r²SCAN+rVV10 gives RaNpS$_{3}$ (space group Pnma) a volume of 28.5 Å³/atom. r²SCAN+rVV10 gives Ba$_{2}$ThUS$_{6}$ (space group P2$_{1}$/c) an electron effective mass of 3.40 m_e. r²SCAN+rVV10 gives Sc$_{6}$GaTe$_{5}$ (space group C2/m) a colour CIELAB (L*) of 63, a colour CIELAB (a*) of 5, a colour CIELAB (b*) of 4 and a colour CIELAB (C*) of 6. r²SCAN+U predicts that BaNi(SeO$_{4}$)$_{2}$ (space group R$\bar{3}$) has an electron mass (in the ab plane) of 0.51 m_e and an electron mass (along c) of 0.65 m_e. r2SCAN predicts that ZrOsGe (space group P$\bar{6}$2m) has a volume of 16.6 Å³/atom. r2SCAN predicts that MgWIr$_{2}$ (space group P4/mmm) has a field gradient Vzz (Mg) of 0.01 ×10²¹ V/m². r²SCAN+rVV10 predicts that KGeICl$_{2}$ (space group P2$_{1}$/m) has a field gradient Vzz (Cl) of 15.1 ×10²¹ V/m², a field gradient's asymmetry (Cl) of 0.05, a quadrupole coupling size (Cl) of 29.8 MHz and a highest NQR line (Cl) of 14.9 MHz. r²SCAN+rVV10 gives C$_{13}$H$_{19}$Cl$_{2}$NO (space group P$\bar{1}$) a mean Bader basin volume (C) of 9.5 Å³, a mean Bader basin volume (H) of 6.1 Å³, a mean Bader basin volume (O) of 18.2 Å³, a mean Bader basin volume (N) of 9.5 Å³ and a mean Bader basin volume (Cl) of 31.5 Å³.